Q: What does GGA-PBEsol give for cubic Pb3GeO5 (P-43m, no. 215)?
A: The effective mass of electrons is 0.22 m0.

Task: estimate the GGA-PBEsol result for rhombohedral KGdO2 (R-3m, no. 166).
Answer: magnetic moment per atom 1.8 μB per atom